Formula & Symmetry & Functional & Result \\
\hline
CaMg$_{5}$P$_{4}$ (calcium magnesium phosphide) & No. 164 & PET-OMAD-S (machine-learned potential) & G$_{H}$ 33.23 GPa; Hill Young's modulus E$_{H}$ 83.81 GPa; elastic tensor component C$_{11}$ 112.2 GPa; elastic tensor component C$_{12}$ 49.15 GPa; elastic tensor component C$_{13}$ 29.77 GPa; elastic tensor component C$_{33}$ 91.47 GPa \\
Zn$_{2}$SiGeSe$_{6}$ & No. 146 & rVV10 & G$_{H}$ 14.51 GPa; Hill Young's modulus E$_{H}$ 38.89 GPa; maximum zone-centre vibrational frequency of the computational cell 320.1 cm⁻¹; enthalpy of mixing ΔH$_{mix}$ from the R$\bar{3}$ end members ZnGeSe$_{3}$ and ZnSiSe$_{3}$ 0.777 meV atom⁻¹; ν$_{H}$ 0.340 \\
sodium bismuth sulfide & No. 6 & PET-OMat-S (machine-learned potential) & G$_{H}$ 13.11 GPa; Hill Young's modulus E$_{H}$ 33.19 GPa; ν$_{H}$ 0.266; longitudinal sound velocity v$_{l}$ (polycrystalline) 2.906 km s⁻¹; polycrystalline transverse sound velocity 1.641 km s⁻¹; Debye characteristic temperature from elastic data 185.2 K \\
Al4NP3 & Amm2 & PBEsol & G$_{H}$ 49.54 GPa; Hill Young's modulus E$_{H}$ 127.1 GPa; ν$_{H}$ 0.283; Vickers hardness (empirical model) 7.480 GPa; longitudinal sound velocity v$_{l}$ (polycrystalline) 8.013 km s⁻¹; polycrystalline transverse sound velocity 4.410 km s⁻¹ \\